1. the reaction N2* → 2 N* on Al-terminated NiAl(100): rev-vdW-DF2 breaking N–N bond length in the transition state 2.09 Å, imaginary frequency of the transition state (magnitude, rigid slab) 380 cm⁻¹, net QTAIM charge on the adsorbate in the transition state -3.30 e, ZPE difference between transition state and initial state -0.04 eV